LiCa₇Y₂BiS₄F₁₆ (Cmcm) | r²SCAN+rVV10 | magnetic moment: 0.00 μB per atom
Mg3In2GaAs3Se3 (Pmn21) | HSE | formation energy: -0.87 eV per atom
SrZn₂Ga₂N₄ (P4/m) | HSE | computed least direct gap: 2.30 eV
ScReB₄ (Pbam) | r²SCAN | formation energy: -0.63 eV per atom